Simulation summary

ordered Sc0.5In0.5N (No. 123), +2% strain applied along the [001] axis
functional: HSE03
calculated bandgap: 1.39 eV

O3ScY (No. 156)
functional: HSE06
calculated bandgap: 5.23 eV
observed: O3ScY (phase not stated): band gap = 5.8 eV (film, co-sputtered on Ge)

ordered In0.5Al0.5N (No. 187)
functional: GW (G0W0@PBE)
calculated bandgap: 1.60 eV
observed: In0.5Al0.5N (alloy, wurtzite, P63mc): optical gap = 2.56 eV (film, sputtered on sapphire, degenerate n-type 10^20-10^21 cm-3, Burstein-Moss shifted)

ReSeTe, sheet
functional: revPBE
calculated bandgap: 0.00 eV

Cu2Se (Pn-3m), at 4.5 GPa
functional: PBEsol
calculated bandgap: 1.56 eV
observed: Cu2Se (phase not stated) at ambient pressure: band gap = 1.4 eV (300 K, indirect)

Ba2O6PbZr (No. 123)
functional: HSE06
calculated bandgap: 2.81 eV

lead(II) titanate (No. 155), constrained to the PbSnO3 lattice
functional: HSE06
calculated bandgap: 1.63 eV

Na2S4SnSr (No. 121)
functional: PBEsol
calculated bandgap: 2.33 eV
observed: Na2S4SnSr (trigonal, R3c): band gap = 3.12 eV